## CaSnO3/KTaO3 interface, pseudomorphic on KTaO3(001)
a dielectric-dependent hybrid with spin–orbit coupling results
hole barrier from the first layer into the second: -0.617 eV
computed first layer's gap: 4.827 eV
computed second layer's gap: 3.775 eV